DFT results

r2SCAN+SOC run on (001)-oriented Pt₂SrZn₄ surface (#136), t_film = 10.3 Å finished: work function = 3.78 eV